Calculated properties

* otherwise H-covered Si(110), cell's unreacted Si-H bonds (8, held in place) around the step SiH3* → SiH* + H2(g) (at two bonded surface atoms (Ge-SiH3 and Ge-H)), 1.3 nm² cell: PBEsol Born charges (remark: not checked against measurements; the product may have lower forms; rough, from few k-points) integrated molar absorption coefficient summed over their IR stretching bands (after the step, field normal to the surface) 41 km/mol